Calculated properties

| compound | symmetry | case | functional | remark | substitution energy [eV] |
|---|---|---|---|---|---|
| cubic NaO3Cl | - | Li dopant on a Na site, 1 out of 8 | GGA-PBEsol | - | 0.1 |
| monoclinic Cu2HgSiSTe3 | Cm, No. 8 | As dopant on a Te site (site 1 of 2), 1 out of 12 | HSE06 hybrid DFT | doubtful: it includes the strain energy of another functional's geometry | 1.0 |
| chalcopyrite zinc silicon phosphide | - | Se dopant on a Si site, 1 out of 8 | GGA-PBEsol | - | 2.7 |
| D019 trititanium aluminide | - | Hg dopant on an Al site, 1 out of 12 | r2SCAN meta-GGA | - | 1.1 |